Computed values

We ran PBEsol on a neutral As-on-Ga antisite (site 3 of 7) in ordered Ga0.875Al0.125As in #8 (48 atoms/cell) and found that its total magnetic moment per cell is 0.097 Bohr magnetons and its max. atomic spin moment m_s is 0.011 Bohr magnetons.

We ran LDA on a S-for-Cl substitution in a sheet of CaZnAsCl (1 of 8 replaced) (remark: doubtful) and found that its total magnetic moment per cell is 0.000 Bohr magnetons and its max. atomic spin moment m_s is 0.000 Bohr magnetons.

When As substituting for O (3-fold site) in monoclinic HfO2 in P21/c (1 in 16) is calculated with SCAN+rVV10, the total magnetic moment per cell is 1 Bohr magnetons and the max. atomic spin moment m_s is 0.346 Bohr magnetons.

When a Nb-for-Pb substitution in Ni2PbPtO6 in #146 (1 of 4 replaced) is calculated with HISS, the total magnetic moment per cell is 0.024 Bohr magnetons and the max. atomic spin moment m_s is 1.735 Bohr magnetons.

We ran HSE06 on Ga substituting for Cd (site 5 of 5) in Cd5ZnSe5Te in Pmm2 (1 in 10) (remark: doubtful) and found that its total magnetic moment per cell is 0.000 Bohr magnetons and its max. atomic spin moment m_s is 0.000 Bohr magnetons.

When the neutral Rb vacancy in RbVBr3 in #194 (30 atoms/cell) is calculated with PBEsol+U, the total magnetic moment per cell is 17 Bohr magnetons and the max. atomic spin moment m_s is 2.484 Bohr magnetons.

We ran LDA on a Re-for-Cu substitution in stannite-type Cu2ZnSnS4 (1 of 8 replaced) (remark: doubtful) and found that its total magnetic moment per cell is 0.457 Bohr magnetons and its max. atomic spin moment m_s is 0.181 Bohr magnetons.

When Zr substituting for Y (site 2 of 2) in La3Y2ScO9 in Cm (1 in 4) is calculated with rMS-RPBEl, the total magnetic moment per cell is 0.999 Bohr magnetons and the max. atomic spin moment m_s is 0.089 Bohr magnetons.